Simulation summary

* orthorhombic Ti2TaMoSe8 [Pmm2, No. 25], +2.4% biaxial strain parallel to (010), zero out-of-plane strain: r2SCAN+rVV10 calculated E_gap 0.00 eV